Computed values

Compound & Symmetry & Method & Remark & Formation enthalpy [eV atom⁻¹] \\
\hline
BeCdSnPbP$_{4}$ & I$\bar{4}$ & HSE06 & - & -0.1 \\
Rb$_{2}$Sc$_{2}$P$_{2}$S & I4/mmm & LDA & doubtful: it includes the strain energy of another functional's geometry & -1.0 \\